First-principles data

r2SCAN+U gives FeMnKF7 (No. 15) a crystal density of 3.15 g/cc and a formation energy with respect to competing phases of 52 meV/atom. GGA-PBE predicts that Cs3NaSn4 (C2/c) has a crystal density of 3.48 g/cc and a cohesive energy of 2.27 eV per atom. r2SCAN+U predicts that BaNi4O8 (P-3m1) has a maximum local magnetic moment of 1.63 Bohr magnetons, a μ0M of 0.00 T and an energy gain of the FM state over the most stable alternative spin configuration of -4 meV per magnetic atom. HSE predicts that Pa2ZrO5S2 (P3m1) has a calculated E_gap of 2.3 eV. r2SCAN+rVV10 predicts that Ac2TeI2 (No. 166) has a mean atomic volume of 42 Å³/atom. r2SCAN+rVV10 predicts that Lu2SrO2F4 (No. 164) has a crystal density of 7.57 g/cc and a cohesive energy of 6.45 eV per atom. r²SCAN gives MoCdNaF6 (No. 149) an E_form of -2.6 eV per atom. r2SCAN+rVV10 gives Sn3Cs2Se7 (No. 1) an E_form of -0.7 eV per atom.